Simulation summary

Compound	Functional	Remark	ΔE vs. fluorite phase [meV atom⁻¹]
ferroelectric orthorhombic HfO2	PBE	doubtful: it includes the strain energy of another functional's geometry	-55.26